DFT results

As measured, TiC (Fm-3m) has a C11 of 515 GPa, a Poisson's ratio of 0.182 (rock salt) and a longitudinal speed of sound of 10.12 km/s (ceramic, ultrasonic pulse-echo). With r2SCAN meta-GGA, we obtain for rock-salt TiC (Fm3̄m) (remark: doubtful) an elastic stiffness constant C11 of 530.8 GPa, a Poisson's ratio ν_H in the Hill approximation of 0.203 and a polycrystalline longitudinal elastic wave velocity v_l of 10.32 km/s.
Calculations on SnZnO2 (P4mm) with DFT-LDA (remark: doubtful: the cell is unstable against strain in DFT) yield an elastic stiffness constant C11 of 104.0 GPa, an elastic stiffness constant C12 of 95.22 GPa, an elastic stiffness constant C13 of 9.29 GPa, an elastic stiffness constant C33 of 20.39 GPa and an elastic stiffness constant C44 of -7.71 GPa.
Calculations on Ag₃Co₃Sn₂ (R3m) with SevenNet-l3i5 (machine-learned potential) yield an elastic stiffness constant C11 of 197.4 GPa, an elastic stiffness constant C12 of 113.3 GPa, an elastic stiffness constant C13 of 90.52 GPa, an elastic stiffness constant C33 of 180.4 GPa and an elastic stiffness constant C44 of 14.09 GPa.
With PET-MAD-S 1.6 (machine-learned potential), we obtain for Li₂HfWS₆ (R3) an elastic stiffness constant C11 of 72.46 GPa, an elastic stiffness constant C12 of 27.98 GPa, an elastic stiffness constant C13 of 32.92 GPa, an elastic stiffness constant C33 of 97.70 GPa and an elastic stiffness constant C44 of 4.09 GPa.
Calculations on Pd₂NiSi₆ (I4/mmm) with PET-OMat-S (machine-learned potential) yield an elastic stiffness constant C11 of 159.6 GPa, an elastic stiffness constant C12 of 102.7 GPa, an elastic stiffness constant C13 of 120.3 GPa, an elastic stiffness constant C33 of 145.7 GPa and an elastic stiffness constant C44 of -3.68 GPa.
Calculations on Hf3P2S3 (P-62m) with SevenNet-l3i5 (machine-learned potential) (remark: doubtful: the cell is unstable against strain in DFT) yield an elastic stiffness constant C11 of 219.6 GPa, an elastic stiffness constant C12 of 105.7 GPa, an elastic stiffness constant C13 of 46.45 GPa, an elastic stiffness constant C33 of 134.6 GPa and an elastic stiffness constant C44 of -519.5 GPa.
With PET-OMat-S (machine-learned potential), we obtain for D022 MoAl₃ an elastic stiffness constant C11 of 128.1 GPa, an elastic stiffness constant C12 of 177.8 GPa, an elastic stiffness constant C13 of 84.20 GPa, an elastic stiffness constant C33 of 245.5 GPa and an elastic stiffness constant C44 of 84.29 GPa.
With MACE-MPA-0 (machine-learned potential), we obtain for Sb₂InP₃ (P6̄m2) an elastic stiffness constant C11 of 54.28 GPa, an elastic stiffness constant C12 of 59.72 GPa, an elastic stiffness constant C13 of 24.49 GPa, an elastic stiffness constant C33 of 85.80 GPa and an elastic stiffness constant C44 of 18.53 GPa.
With DFT (PBEsol), we obtain for Ga₂Al₄NAs₅ (P3m1) (remark: doubtful: the cell is unstable against strain in DFT) an elastic stiffness constant C11 of 23.93 GPa, an elastic stiffness constant C12 of 159.1 GPa, an elastic stiffness constant C13 of 42.73 GPa, an elastic stiffness constant C33 of 166.0 GPa and an elastic stiffness constant C44 of 32.21 GPa.
With revPBE+D3(BJ), we obtain for CdCl₂ (P4₂/nmc) (remark: doubtful: the cell is unstable against strain in DFT) an elastic stiffness constant C11 of 42.18 GPa, an elastic stiffness constant C12 of 51.53 GPa, an elastic stiffness constant C13 of 22.61 GPa, an elastic stiffness constant C33 of 23.16 GPa and an elastic stiffness constant C44 of -2.70 GPa.
With SevenNet-0 (machine-learned potential), we obtain for Pt₂BeSi (Fm3̄m) an elastic stiffness constant C11 of 176.4 GPa, an elastic stiffness constant C12 of 231.4 GPa and an elastic stiffness constant C44 of -7.05 GPa.
With PET-OMat-S (machine-learned potential), we obtain for Cr₂OSe (R3̄m) (remark: not the ground state) an elastic stiffness constant C11 of 105.9 GPa, an elastic stiffness constant C12 of 88.85 GPa, an elastic stiffness constant C13 of 67.52 GPa, an elastic stiffness constant C33 of 154.2 GPa and an elastic stiffness constant C44 of 7.51 GPa.
With DFT (PBE), we obtain for Nb (Fm3̄m) (remark: doubtful: the cell is unstable against strain in DFT) an elastic stiffness constant C11 of -17.12 GPa, an elastic stiffness constant C12 of 259.6 GPa and an elastic stiffness constant C44 of -52.66 GPa.
Calculations on KNbS₃ (R3m) with MACE-MPA-0 (machine-learned potential) yield an elastic stiffness constant C11 of 63.38 GPa, an elastic stiffness constant C12 of 42.26 GPa, an elastic stiffness constant C13 of 23.99 GPa, an elastic stiffness constant C33 of 61.07 GPa and an elastic stiffness constant C44 of -3.22 GPa.
Calculations on AsPS₄ (I4̄) with DFT (PBE) (remark: doubtful: the cell is unstable against strain in DFT) yield an elastic stiffness constant C11 of -15.96 GPa, an elastic stiffness constant C12 of 42.74 GPa, an elastic stiffness constant C13 of 10.76 GPa, an elastic stiffness constant C33 of 18.59 GPa and an elastic stiffness constant C44 of -147.6 GPa.
With DFT (PBEsol), we obtain for LaScO₃ (P3̄m1) (remark: doubtful: the cell is unstable against strain in DFT) an elastic stiffness constant C11 of 181.9 GPa, an elastic stiffness constant C12 of 184.7 GPa, an elastic stiffness constant C13 of 100.6 GPa, an elastic stiffness constant C33 of 163.0 GPa and an elastic stiffness constant C44 of 67.51 GPa.
With PET-MAD-S 1.6 (machine-learned potential), we obtain for PbZnSSe (P3m1) an elastic stiffness constant C11 of 55.85 GPa, an elastic stiffness constant C12 of 35.48 GPa, an elastic stiffness constant C13 of 25.07 GPa, an elastic stiffness constant C33 of 70.29 GPa and an elastic stiffness constant C44 of -249.1 GPa.
Calculations on ordered Li₀.₅Na₁.₅O (R3̄m) with DFT-LDA yield an elastic stiffness constant C11 of 58.79 GPa, an elastic stiffness constant C12 of 29.08 GPa, an elastic stiffness constant C13 of 33.96 GPa, an elastic stiffness constant C33 of 62.51 GPa and an elastic stiffness constant C44 of 2.48 GPa.
With PET-OMAD-S (machine-learned potential), we obtain for WSe₃ (P4/nmm) (remark: doubtful: it relaxed to a cell whose proportions differ from the given one's by over 8%) an elastic stiffness constant C11 of 68.94 GPa, an elastic stiffness constant C12 of 56.16 GPa, an elastic stiffness constant C13 of 12.11 GPa, an elastic stiffness constant C33 of 13.87 GPa and an elastic stiffness constant C44 of -1.45 GPa.
With PET-MAD-S 1.6 (machine-learned potential), we obtain for BeSiN₂ (P6̄m2) an elastic stiffness constant C11 of 323.3 GPa, an elastic stiffness constant C12 of 546.1 GPa, an elastic stiffness constant C13 of -16.31 GPa, an elastic stiffness constant C33 of 171.1 GPa and an elastic stiffness constant C44 of 0.01 GPa.
Calculations on NaPF₄ (R3̄m) with PET-MAD-S 1.6+D3(BJ) (machine-learned potential) yield an elastic stiffness constant C11 of 64.15 GPa, an elastic stiffness constant C12 of 104.5 GPa, an elastic stiffness constant C13 of 44.51 GPa, an elastic stiffness constant C33 of 83.75 GPa and an elastic stiffness constant C44 of 31.89 GPa.
With PET-OMat-S (machine-learned potential), we obtain for CoPdCuIn (F-43m) an elastic stiffness constant C11 of 119.3 GPa, an elastic stiffness constant C12 of 126.2 GPa and an elastic stiffness constant C44 of 79.17 GPa.
Calculations on NbMo (R3̄m) with MACE-MPA-0 (machine-learned potential) yield an elastic stiffness constant C11 of 285.7 GPa, an elastic stiffness constant C12 of 167.8 GPa, an elastic stiffness constant C13 of 141.6 GPa, an elastic stiffness constant C33 of 344.3 GPa and an elastic stiffness constant C44 of 8.55 GPa.
Calculations on Mn2CoNi (P4/mmm) with MEAM (force field) (remark: doubtful: it relaxed to a cell whose proportions differ from the given one's by over 8%) yield an elastic stiffness constant C11 of 110.0 GPa, an elastic stiffness constant C12 of 225.7 GPa, an elastic stiffness constant C13 of 156.1 GPa, an elastic stiffness constant C33 of 216.3 GPa and an elastic stiffness constant C44 of 88.78 GPa.
With SevenNet-l3i5 (machine-learned potential), we obtain for TaRuCN (R3m) an elastic stiffness constant C11 of 242.2 GPa, an elastic stiffness constant C12 of 176.7 GPa, an elastic stiffness constant C13 of 79.99 GPa, an elastic stiffness constant C33 of 108.1 GPa and an elastic stiffness constant C44 of -53.45 GPa.
With DFT (PBE), we obtain for Bi₂O₂S (I4/mmm) (on the lattice of Bi2O2Se) an elastic stiffness constant C11 of 135.6 GPa, an elastic stiffness constant C12 of 52.53 GPa, an elastic stiffness constant C13 of 25.13 GPa, an elastic stiffness constant C33 of 106.6 GPa and an elastic stiffness constant C44 of -22.35 GPa.
With PET-OMat-S (machine-learned potential), we obtain for ordered ZrSe₀.₇₅S₀.₂₅ (Pm3̄m) an elastic stiffness constant C11 of 252.7 GPa, an elastic stiffness constant C12 of 42.38 GPa and an elastic stiffness constant C44 of -8.85 GPa.
With DFT (PBEsol), we obtain for YIr (Pm3̄m) (on the lattice of LuIr) (remark: doubtful: differences from other cells or methods may come from unequal k-meshes, smearings or other settings) an elastic stiffness constant C11 of 144.4 GPa and an elastic stiffness constant C12 of 208.1 GPa.
Calculations on ZnAl (Pm-3m) (on the lattice of ZnRh) with PET-OMat-S (machine-learned potential) yield an elastic stiffness constant C11 of 108.3 GPa, an elastic stiffness constant C12 of 140.7 GPa and an elastic stiffness constant C44 of 41.07 GPa.
Calculations on Cs₃HoBr₆ (Fm3̄m) with SevenNet-l3i5 (machine-learned potential) yield an elastic stiffness constant C11 of 29.63 GPa, an elastic stiffness constant C12 of 3.61 GPa and an elastic stiffness constant C44 of -0.61 GPa.
Calculations on KRbCd2O3 (R-3m) with MACE-MPA-0 (machine-learned potential) yield an elastic stiffness constant C11 of 50.44 GPa, an elastic stiffness constant C12 of 37.48 GPa, an elastic stiffness constant C13 of -0.75 GPa, an elastic stiffness constant C33 of 23.91 GPa and an elastic stiffness constant C44 of 0.78 GPa.
Calculations on ZrSnO₄ (P4̄m2) with DFT (PBE) (remark: doubtful: the cell is unstable against strain in DFT) yield an elastic stiffness constant C11 of 270.7 GPa, an elastic stiffness constant C12 of 226.4 GPa, an elastic stiffness constant C13 of 61.82 GPa, an elastic stiffness constant C33 of 210.7 GPa and an elastic stiffness constant C44 of -197.9 GPa.